First-principles data

When a free-standing (111) slab of polar orthorhombic (Pca21) HfO₂ with 6 cation layers (polar axis c, 1×2 cell, with 2 × (OH⁻ added on the positive face and H⁺ added on the negative face), doped with 1 Si for Hf per 90 Å² cell, dopants in the middle layers) is calculated with r²SCAN on r²SCAN+rVV10 geometries (remark: not checked against measurements), the solution energy (taking up α-cristobalite and giving off monoclinic HfO2) is 2.332 eV per Si.
When Sc at the Σ9 (221)[1-10] symmetric tilt grain boundary in bcc Mo (substituting for Mo 1.1 Å from the boundary plane, one solute atom per 0.89 nm²) is calculated with r2SCAN (remark: this method missed its lab check), the segregation energy from a substitutional site in bulk Mo (negative if bound) is -0.35 eV.
We ran r²SCAN molecular dynamics on the recoil ejection of GeH from the surface of Si₀.₅Ge₀.₅(100) surface whose Si–Ge dimers bear OH at Si and H at Ge, zigzagging across the row (kick along the outward normal to the group GeH as a whole, which has 2 Ge-Ge and 1 Ge-Si bonds to the surface and whose Ge lies 2.09 Å below the highest atom, 1.22 nm² cell at 0 K) (remark: not checked against measurements) and found that its outward kinetic energy left to the Ge once it has escaped (estimated after a recoil of 8.068 eV) is 0.61 eV and its outward kinetic energy left to the Ge once it has escaped (estimated after a recoil of 8.512 eV) is 0.81 eV.
When S migration by the interstitial mechanism in MgO [Fm-3m] (path: the lowest for long-range travel, charge 0) is calculated with r2SCAN (remark: a rival form or path lies close; not checked against measurements), the migration volume (positive if pressure raises the barrier) is -0.1 Å³, the slope of the migration barrier with tensile biaxial strain in the (001) plane (minimum over orientations) is -160 meV/%, the slope of the migration barrier with tensile biaxial strain in the (001) plane (maximum over orientations) is 82 meV/%, the slope of the migration barrier with tensile strain under uniaxial stress along [110] (minimum over orientations) is -160 meV/% and the slope of the migration barrier with tensile strain under uniaxial stress along [110] (maximum over orientations) is 39 meV/%.
When N on O's site next to a vacancy of Ga in β-Ga2O3 [C2/m] (on the Ga site with 4 O neighbours at a mean 1.84 Å and the O site with 3 Ga neighbours at a mean 1.87 Å, net spin 1 μB at charge +1 and 2 μB at charge 0, in a metastable form at charge +1) is calculated with HISS (remark: it has rearranged away from the named sites; the same atoms are lower as another defect; one charge is never the lowest (negative U); one vibration describes it poorly; such values missed their lab check), the Huang Rhys factor (charge +1, from the geometry of charge 0) is 28, the effective phonon energy (charge +1, along the +1/0 configuration coordinate) is 95 meV and the effective phonon energy (charge 0, along the +1/0 configuration coordinate) is 51 meV.
When Ir(C₂H₅)(CO)₃(ads) → Ir(CO)₃(ads) + C₂H₅(ads) on Ir(111) is calculated with r²SCAN+rVV10//rev-vdW-DF2 (remark: the same calculation in rev-vdW-DF2 missed its lab check; a ligand is bound by another atom than usual), the activation barrier from the adsorbed reactant is 1.10 eV.
When the third transition state in the aqueous cleavage of the Si-N bond of SiF3-NHSi(CH3)3 (a cluster model of SiCN) by water (3 further explicit waters, in pure water, associative path; at this point: H transfer) is calculated with B3LYP-D4/C-PCM, the Si-N distance (bond to the leaving group) is 1.773 Å and the magnitude of the imaginary frequency is 543 cm-1.
We ran r2SCAN on an O atom (bonded to 2 In and 2 Zn; 3.15 Å from the defect) at an O vacancy (charge +2; the missing O was bonded to 3 In; nearest metals In at 2.3 Å, In at 2.4 Å, In at 2.5 Å, Zn at 3.2 Å and In at 3.4 Å) in amorphous multicomponent oxide with In, Ga and Zn cations in a mole ratio of 2:1:2 (remark: not checked against measurements; a learned potential made the glass; includes a lasting rearrangement of the glass; without the cell's charged background, about 0.2 eV higher per unit of positive charge; with the core hole its sign may differ) and found that its initial-state O 1s binding-energy shift (relative to its element's mean in the defect-free film) is 0.17 eV and its initial-state O 1s binding-energy shift (relative to the same atom without the defect) is 0.28 eV.
We ran PBEsol on a single Pt adatom at an A step (with a square microfacet) of Zr(0001) and found that its energy at the step's foot relative to the terrace is -0.569 eV.
We ran LDA on rutile TiO2 with 3 B for Ti and 1 interstitial B in 16 formula units (lowest arrangement found, stress-free, space group P1, the ideal rutile cell's axes a ≤ b) (remark: the same calculation in r2SCAN+rVV10 missed its lab check; the rutile cell can't hold a distortion that may lower it; the cell is polar, so this may be a frozen ferroelectric's response; undoped rutile TiO2 comes out much too soft) and found that its soft-mode frequency along a is 79 cm-1, its soft-mode frequency along b is 79 cm-1, its soft-mode frequency along c is 148 cm-1, its soft-mode share of the ionic permittivity along a is 0.23, its soft-mode share of the ionic permittivity along b is 0.27 and its soft-mode share of the ionic permittivity along c is 0.11.
We ran RPBE on AlMo₃ [Pm3̄n, No. 223] (Cr3Si-type structure, in shear on (011) along [100], other stresses relaxed) (remark: not checked against measurements) and found that its engineering shear strain at the peak stress is 31.5 %.
We ran rev-vdW-DF2//r²SCAN+rVV10 on the reaction N-Ti(NMe2)3* + N2H4 → N-Ti(NMe2)2(NHNH2)* + HNMe2 (co-reactant's ligand exchange; following N-H* + Ti(NMe2)4 → N-Ti(NMe2)3* + HNMe2; the grafted Ti is bonded to one NH of the surface) on β-Si₃N₄(0001) surface with 6.0 NH₂/nm² and 6.0 NH/nm² (1.50 nm² cell) (remark: r2SCAN+rVV10 missed its lab check on barriers) and found that its activation barrier (from the adsorbed state) is 0.91 eV, its transition-state energy (relative to the separated reactants) is 0.31 eV, its reverse barrier (from the adsorbed products) is 0.26 eV and its overall barrier (largest rise from any state to a later one, desorption included) is 0.91 eV.